We ran BEEF-vdW on Co21Ga2B6 in Fm-3m (at 8 GPa) and found that its density of states within about 0.4 eV of the Fermi level is 1.115 states/eV per atom, its spin polarisation near the Fermi level is -47.12 % and its largest spin moment on one atom is 1.650 μB.
When Rh2CuAl3 in P4/mmm is calculated with PBEsol, the lowest optical phonon at the zone centre (negative if imaginary) is 113.3 cm⁻¹.
When ZrWS3Se in Pm is calculated with r2SCAN+rVV10, the density of states within about 0.2 eV of the Fermi level is 0.540 states/eV per atom.
We ran r2SCAN on Ni2Pd4Cu3In3 in P3m1 (at 9 GPa) and found that its lattice constant a is 4.291 Å, its lattice constant c is 10.50 Å, its density is 10.69 g/cm³, its mean distance to the nearest neighbour is 2.544 Å, its shortest distance from Pd to its first shell of neighbours is 2.536 Å and its longest distance from Pd to its first shell of neighbours is 3.174 Å.
When SrHgIn3 in I4mm is calculated with LDA (remark: doubtful: it includes the strain energy of another functional's geometry), the formation energy is -0.4 eV/atom.
When IrNi3Ru6Al2 in P3m1 is calculated with LDA, the density of states within about 0.4 eV of the Fermi level is 1.256 states/eV per atom.
We ran MACE-MPA-0 (machine-learned potential) on ordered Cs2Cd0.5Zn0.5Ge in C2/m and found that its formation energy is -0.1 eV/atom.
When LaSc3O6 in Imm2 (+1% biaxial strain in the (010) plane) is calculated with PBEsol, the volume is 12 Å³/atom.
We ran optB88-vdW on Mg3HgS4 in P-43m and found that its volume is 24 Å³/atom.
When Ta4Pd in I4/m (at 10 GPa) is calculated with HSE06, the density of states within about 0.2 eV of the Fermi level is 0.665 states/eV per atom.
When MgInMnCl6 in P312 is calculated with MACE-MPA-0 (machine-learned potential), the bulk modulus is 33 GPa.
When Ag2MnSeO6 in R3 is calculated with PBE0-1/3, the net magnetic moment is 0.3 μB/atom.
We ran r2SCAN on ordered YAs0.25P0.5Sb0.25 in Imma (Imma order with 62% unlike pairs) and found that its density is 5.063 g/cm³, its mean distance to the nearest neighbour is 2.918 Å, its lattice constant a is 8.289 Å, its lattice constant b is 11.72 Å and its lattice constant c is 8.293 Å.
We ran r2SCAN on Sc2MnTeO8 in Cmmm (spins alternating (010) planes) and found that its largest spin moment on one atom is 2.871 μB, its median energy of the optical transitions is 6.454 eV and its energy relative to the ferromagnetic start is -2.23 meV per Mn atom.
We ran PBEsol on WCrPt6 in Pmm2 and found that its density of states within about 0.4 eV of the Fermi level is 0.947 states/eV per atom and its largest spin moment on one atom is 2.431 μB.
When LaRuMnSi2 in C2 is calculated with PBEsol, the volume is 17 Å³/atom.
When ordered InSb0.2As0.8 in I4/mmm (at 1 GPa) is calculated with PET-OMAD-S (machine-learned potential), the volume is 23 Å³/atom.
When Ta5Ga3 in I4/mcm (+1.6% biaxial strain in the (110) plane) is calculated with PET-MAD-S 1.6 (machine-learned potential), the energy relative to the unstrained cell is 8.169 meV/atom and the mean in-plane stress, positive in tension is 4.877 GPa.
We ran PET-OMAD-S+D3(BJ) (machine-learned potential) on BiGaWO6 in P312 (remark: without LO-TO splitting) and found that its highest zone-center phonon frequency is 778 cm-1.
When Nb2TiSe6 in C2/m is calculated with r2SCAN+D3(BJ), the density is 5.823 g/cm³, the mean distance to the nearest neighbour is 2.567 Å, the lattice constant a is 16.17 Å, the lattice constant b is 3.493 Å, the lattice constant c is 7.553 Å and the β of the conventional cell is 109.0 °.
We ran r2SCAN+rVV10 on MnS2 (manganese disulfide) in P-3m1 and found that its largest spin moment on one atom is 3.163 μB. In experiments on MnS2 (Pa-3), the ordered moment is 5 μB (for Mn, 4.2 K).
When Fe7InN2 in Fm-3m (-0.75% biaxial strain in the (001) plane) is calculated with HISS, the largest spin moment on one atom is 3.082 μB.
When ordered Zr0.5Ti1.5CoNiGe2 in Pm (at 4.5 GPa) is calculated with r2SCAN, the volume is 14 Å³/atom.
We ran HSE06 on Li4CuBr5 in R3m (+2% uniaxial strain along [11-20], other dimensions held) and found that its calculated smallest direct gap is 3.311 eV, its energy relative to the unstrained cell is 1.104 meV/atom and its uniaxial stress, positive in tension is 0.767 GPa.
When C15H10O2 in P-1 (at 2 GPa) is calculated with GW (G₀W₀@r2SCAN), the calculated smallest direct gap is 3.226 eV.
When AuAsSe4 in C2/c is calculated with SevenNet-l3i5 (machine-learned potential) (remark: doubtful: it relaxed to a cell whose proportions differ from the given one's by over 8%), the formation energy is 0.0 eV/atom.
When Nb2MoNi in Fm-3m is calculated with PBEsol, the elastic constant C44 is 81.05 GPa, the Poisson's ratio (Hill average) is 0.370, the longitudinal speed of sound in a polycrystal is 5.673 km/s, the transverse speed of sound in a polycrystal is 2.575 km/s and the elastic Debye temperature is 348.2 K.
When Pb6S2SeTe3 in Pmmm (+1.5% biaxial strain in the (001) plane) is calculated with HSE06, the volume is 32 Å³/atom.
We ran r2SCAN+D3(BJ) on In2Ga4SeS5 in Cm and found that its hole mass (harmonic mean over directions) is 0.403 m_e.
We ran PET-MAD-S 1.6 (machine-learned potential) on Ta2Zn in Fmmm and found that its shear modulus (Hill average) is 72.06 GPa, its Young's modulus (Hill average) is 188.6 GPa, its Poisson's ratio (Hill average) is 0.309, its longitudinal speed of sound in a polycrystal is 4.282 km/s, its transverse speed of sound in a polycrystal is 2.253 km/s and its elastic Debye temperature is 293.7 K.
We ran LDA on AgCuInTe3 in Cm and found that its volume is 29 Å³/atom.
When Mn2CoGe in P4/mmm (+3% biaxial strain in the (001) plane) is calculated with BEEF-vdW, the density of states within about 0.2 eV of the Fermi level is 1.043 states/eV per atom, the mean Fermi velocity is 1.594 10⁵ m/s, the spin polarisation near the Fermi level is -20.87 %, the largest spin moment on one atom is 2.656 μB, the magnetocrystalline anisotropy (positive for an easy axis) is 0.160 meV/atom and the magnetocrystalline anisotropy per volume (positive for an easy axis) is 2.025 MJ/m³.